Calculated properties

1. CdSn$_2$I$_6$ in C2/m, no. 12, +1% axial strain along [100] at fixed cross-section: HISS computed band gap 2.49 eV
2. 3R-WS2 in R3m, +1.2% shear strain between [11-20] and [1-100]: HSEsol computed band gap 1.64 eV; vs experimental value: unstrained WS2 (3R, R3m): optical gap = 2.07 eV
3. Ta$_2$Nb$_7$ in C2/m, no. 12, under biaxial strain of +2% in the (100) plane, other dimensions fixed: HSE06 computed band gap 0.00 eV
4. Cs$_2$MgH$_4$ in I4/mmm, no. 139, +0.8% [100] uniaxial strain: r2SCAN computed band gap 3.51 eV
5. Ta$_5$Nb$_3$Au$_2$ in Amm2, no. 38: LDA computed band gap 0.00 eV
6. Ba$_3$PtO$_4$ in I4/mmm, no. 139: DD-r²SCANH computed band gap 3.46 eV
7. Pt$_2$Ni$_2$CuRu$_3$ in Fmmm, no. 69, ε$_{biax}$ = -2% in the (001) plane: LDA computed band gap 0.00 eV
8. NaBrF$_2$ in P6$_3$/mmc, no. 194, -0.5% [0001] uniaxial strain: PBEsol computed band gap 1.58 eV